Computed values

DFT-r2SCAN predicts that V_Si at the core of an interstitial Frank partial dislocation in Si (space group Fd-3m, cubic) (Burgers vector 1/3⟨111⟩, line along ⟨110⟩, fault plane (111), core structure: 5/7 ring, with every atom fourfold, one defect per 15.4 Å of line) (remark: this method missed its lab check) has a binding energy to the dislocation in charge state 0 (positive = attractive) of 2.67 eV and a binding energy to the dislocation in charge state +1 (positive = attractive) of 2.83 eV.
HSE06 on r²SCAN geometries predicts that Ga on As's site at the Ga core of the 90° Shockley partial in GaAs (space group F-43m, cubic) (Burgers vector 1/6⟨112⟩, line along ⟨110⟩, glide plane (111), core structure: glide set, with the double-period reconstruction, one defect per 16.0 Å of line) (remark: the same calculation in r2SCAN missed its lab check in Si) has an E_b to the dislocation (E_b > 0 attractive), E_F − E_VBM = 0.45 eV of 1.77 eV and an E_b to the dislocation (E_b > 0 attractive), E_F − E_VBM = 1.19 eV of 0.40 eV.